Calculated properties

F on C's site next to vanadium (V, which isn't a vacancy) on Si's site in 4H-SiC in P63mc (4H polytype, charge -1, spin 3/2, on the hexagonal site of Si and the quasi-cubic site of C, about Cs symmetry, nucleus: C with 3 Si at 1.84 Å and 1 V at 2.04 Å, 2.04 Å from the atom with the most spin) was studied in r2SCAN on HSE06 geometries, where its N↑ − N↓ in the atom's Voronoi cell equals -0.004 electrons.
Within r2SCAN on HSE06 geometries, the Au-Ge pair (AuSi–GeSi) in elemental silicon-I (charge 0, spin 3/2, about C3v symmetry, nucleus: Si with 4 Si at 2.35 to 2.36 Å, 5.91 Å from the atom with the most spin, mean of 3 alike) (remark: the ground state is unsure) is found to have a N↑ − N↓ in the atom's Voronoi cell of 0.035 electrons.
Within PBEsol on HSE06 geometries, the Sc-H pair (Sc_Hf–H_i) in m-hafnium(IV) oxide (charge +1, spin 1/2, about C1 symmetry, nucleus: Hf with 7 O at 2.02 to 2.26 Å, 2.15 Å from the atom with the most spin) is found to have a N↑ − N↓ in the atom's Voronoi cell of -0.009 electrons.
The P-Ti pair (PSi–TiSi) in beta-trisilicon tetranitride (charge -2, spin 1/2, about C1 symmetry, nucleus: Si with 4 N at 1.68 to 1.75 Å, 3.1 Å from the atom with the most spin, the higher in isotropic coupling's size of 2 such) was studied in HSE06, where its N↑ − N↓ in the atom's Voronoi cell equals 0.006 electrons, its N_s↑ − N_s↓ in the atom's PAW sphere equals 0.003 electrons and its N_p↑ − N_p↓ in the atom's PAW sphere equals 0.003 electrons.
Ag on the Hf site (AgHf) in hafnium zirconate in No. 7 (polar orthorhombic phase, Hf and Zr in alternate (001) planes, charge 0, spin 1/2, about C1 symmetry, nucleus: Zr with 7 O at 2.02 to 2.27 Å, 2.1 Å from the atom with the most spin) was studied in HSE06, where its N↑ − N↓ in the atom's Voronoi cell equals -0.015 electrons, its N_s↑ − N_s↓ in the atom's PAW sphere equals -0.003 electrons, its N_p↑ − N_p↓ in the atom's PAW sphere equals -0.001 electrons and its d-orbital spin population in the atom's PAW sphere equals -0.011 electrons.